Calculated properties

Within HSE06 at r2SCAN's lattice, the vacancy–H complex (V_O–H_i) in cubic Y2O3 (charge -1, C1 symmetry, local vibrational mode: the 3rd highest of 3) is found to have a harm. freq. of 1018 cm^-1.

An O atom (bonded to 2 In and 1 Ga; 2.66 Å from the defect) at an O vacancy holding two H (charge +2; as one H on metal and a hydroxyl; the missing O was bonded to 2 In and 2 Zn; nearest metals Zn at 1.9 Å, In at 2.2 Å, In at 2.5 Å, Zn at 2.6 Å and Ga at 3.3 Å) in amorphous In-Ga-Zn oxide (In:Ga:Zn = 1:1:2) was studied in LAK on r2SCAN geometries (remark: such values missed their lab check; a learned potential made the glass), where its ¹⁷O quadrupolar coupling constant C_Q equals 4.59 MHz.

An O atom (of a hydroxyl; neighbours In at 2.24 Å (which has 6 O), In at 2.28 Å (6 O), In at 2.34 Å (6 O); H at 0.996 Å; 1.0 Å from the defect) at interstitial H (charge +1; as a hydroxyl; nearest metals Zn at 2.4 Å, In at 2.5 Å, In at 2.6 Å, In at 2.7 Å and In at 3.0 Å) in In-Ga-Zn oxide (amorphous, 5:1:6 metal atomic ratio) (1 eV broadening applied, energy calibrant: measured ZnO peak) was studied in r2SCAN with half a core hole (remark: not checked against measurements; a learned potential made the glass; the structure isn't a minimum in HSE06), where its σ_peak (O K-edge absorption, 1st of 2 peaks) equals 0.87 Mb and its X-ray absorption cross-section σ at the 2nd of 2 O K-edge peaks equals 1.38 Mb.

Within r²SCAN, a Zn atom (bonded to 4 O; 3.52 Å from the defect) at an O vacancy (charge +2; the missing O was bonded to 1 Ga and 3 Zn; nearest metals Zn at 1.8 Å, Zn at 2.1 Å, Zn at 2.3 Å, Ga at 2.5 Å and Zn at 3.2 Å) in amorphous ternary oxide containing gallium and zinc in a mole ratio of 1 to 5 (remark: such values missed their lab check; a learned potential made the glass) is found to have a ⁶⁷Zn C_Q of 21.9 MHz and an EFG asymmetry parameter η of 0.85.

Within r2SCAN + T-matrix and Boltzmann transport, Re at the Si position in 3C-SiC in F-43m (charge state +1, 2 unpaired electrons, free-carrier scattering neglected, defect concentration 1 × 10²⁰ cm⁻³) (remark: this method missed its lab check on dopants that give free carriers; the defect's scattering is probably a little low; leaves out scattering by the defect's spin or reorientation) is found to have a phonon thermal conductivity at 200 K of 205 W/(m·K), a phonon thermal conductivity at 400 K of 145 W/(m·K) and a phonon thermal conductivity at 600 K of 110 W/(m·K).

Co at the La position in hexagonal La2O3 (charge 0, spin 2, about Cs symmetry, nucleus: Co with 4 O at 1.83 to 1.95 Å, part of the defect and with the most spin) was studied in HSE (remark: not checked against measurements), where its ⁵⁹Co NQCC equals 141 MHz and its EFG asymmetry parameter η equals 0.80.

Within HSE06-D3(BJ)//r2SCAN+rVV10, the etch step (*Ge)SiBr3 + HCl(g) → *GeH + SiBr3Cl(g) (HCl breaking the last Si-Ge back bond) on H/Ge(111) at a coverage of one H on every top-layer Ge atom (in-plane cell area of 1.25 nm²) (remark: r2SCAN+rVV10 missed its lab check on barriers) is found to have an intrinsic activation barrier (referenced to the adsorbed reactants) of 2.22 eV, a relative TS energy (separated reactants = 0) of 1.97 eV, a transition-state energy relative to the adsorbed products of 2.32 eV and an overall energy barrier (largest increase from any state to a subsequent one, including desorption) of 2.22 eV.

Within r²SCAN, an In atom (bonded to 5 O at 2.06 to 2.30 Å) in In-Ga-Zn oxide (amorphous, 2:1:3 metal atomic ratio) (no defects, quench #4) (remark: such values missed their lab check, which had only other elements; a learned potential made the glass) is found to have an indium-115 quadrupolar coupling C_Q of -259 MHz and an EFG asymmetry parameter η of 0.35.